## Ag3LuBr6 (space group R3)
PBEsol results
remark: without LO-TO splitting
highest Γ-point phonon frequency: 171 cm⁻¹